First-principles data

PBEsol predicts that Ca2RhAgGa (Imm2) has a calculated bandgap energy of 0.0 eV.
WC predicts that niobium(III) nitride (No. 225) has a calculated bandgap energy of 0.0 eV. Measurements on it find a band gap of 0 eV (δ, cubic, a metal, no gap).